{"compound": "Ca2Y4Zn3", "space_group": "I4/mmm, #139", "method": "r2SCAN", "energy of formation [eV per atom]": -0.2}